First-principles data

compound & symmetry & theory & calculated Eg [eV] \\
\hline
cubic NpS (neptunium monosulfide) & Fm-3m & HSE06 & 0.0 \\
Ca3Cd4In2 & C2/m & mBEEF & 0.0 \\